{"formula": "ordered Al0.5Ga0.5Sb0.25As0.75", "sg": "No. 35", "xc": "r2SCAN", "remark": "doubtful: it includes the strain energy of another functional's geometry", "energy of mixing from Al4SbAs3 and Ga4SbAs3 in the P-43m structure [meV/atom]": 2.831}